DFT results

Cl_O in amorphous In-Ga oxide (In:Ga = 1:2), O site, first coordination shell in the undefected structure: 2 Ga (1.94, 1.97 Å) + 1 In (2.19 Å) by HSE06 hybrid DFT (remark: a learned potential made the glass; not checked against measurements; one site in one model) -> Fermi level, counted upwards from the conduction band minimum, at which the ion takes two electrons and parts into a neutral O vacancy and a distant ion (charge +1) 0.87 eV
F on O's site in amorphous In-Ga-Zn oxide (In:Ga:Zn = 1:1:2), at an O site originally bonded to Zn at 1.93 Å, Zn at 2.01 Å, In at 2.08 Å, Zn at 2.11 Å by r2SCAN meta-GGA (remark: a learned potential made the glass; not checked against measurements; one site in one model; includes a lasting rearrangement of the glass) -> Fermi level, counted upwards from the conduction band minimum, at which the ion takes two electrons and parts into a neutral O vacancy and a distant ion (charge +1) 0.31 eV
F_O in amorphous Ga-Zn oxide (Ga:Zn = 1:5), O site with Ga–O = 1.82 Å and Zn–O = 1.96, 2.02, 2.38 Å before defect formation by HSE06 (relaxed in HSE06) (remark: a learned potential made the glass; not checked against measurements; one site in one model) -> Fermi level, counted upwards from the conduction band minimum, at which the ion takes two electrons and parts into a neutral O vacancy and a distant ion (charge +1) 0.14 eV
F on O's site in amorphous InGaZnO4 of low density (5.24 g/cm³), at an O site originally bonded to Ga at 1.86 Å, Ga at 1.90 Å, Zn at 2.03 Å, Zn at 2.27 Å by HSE06 (relaxed in HSE06) (remark: a learned potential made the glass; not checked against measurements; one site in one model; includes a lasting rearrangement of the glass) -> Fermi level, counted upwards from the conduction band minimum, at which the ion takes two electrons and parts into a neutral O vacancy and a distant ion (charge +1) 0.52 eV
single F-for-O substitution in an amorphous oxide with cation composition In:Ga:Zn = 4:2:3, O site with Zn–O = 1.94 Å and In–O = 2.12, 2.24, 2.28 Å before defect formation by HISS (remark: a learned potential made the glass; not checked against measurements; one site in one model) -> Fermi level, counted upwards from the conduction band minimum, at which the ion takes two electrons and parts into a neutral O vacancy and a distant ion (charge +1) 0.24 eV
Cl_O in amorphous Ga-Zn oxide (Ga:Zn = 1:1), O site, first coordination shell in the undefected structure: 2 Ga (1.85, 1.89 Å) + 1 Zn (1.97 Å) by r2SCAN meta-GGA (remark: a learned potential made the glass; not checked against measurements; one site in one model) -> Fermi level, counted upwards from the conduction band minimum, at which the ion takes two electrons and parts into a neutral O vacancy and a distant ion (charge +1) 0.20 eV
single F-for-O substitution in an amorphous oxide with cation composition In:Ga:Zn = 2:1:1, oxygen site, original nearest neighbors: Ga 1.79 Å, Zn 1.93 Å, In 2.08 Å by DD-PBE0 (remark: a learned potential made the glass; not checked against measurements; one site in one model) -> Fermi level, counted upwards from the conduction band minimum, at which the ion takes two electrons and parts into a neutral O vacancy and a distant ion (charge +1) 0.35 eV
single Cl-for-O substitution in an amorphous oxide with cation composition In:Ga:Zn = 2:3:1, where the host O atom was bonded to Ga at 1.88 and 2.02 Å, to Zn at 2.12 Å and to In at 2.22 Å by HSE06 (relaxed in HSE06) (remark: a learned potential made the glass; not checked against measurements; one site in one model; includes a lasting rearrangement of the glass) -> Fermi level, counted upwards from the conduction band minimum, at which the ion takes two electrons and parts into a neutral O vacancy and a distant ion (charge +1) 0.46 eV